Calculated properties

- VW₇Mo₄Pd₄ (space group I4mm): r2SCAN+SOC (remark: doubtful: it includes the strain energy of another functional's geometry) energy of mixing ΔE_mix (reference states: V₂MoPd and W₂MoPd, both in space group P4/nmm) 6.459 meV atom⁻¹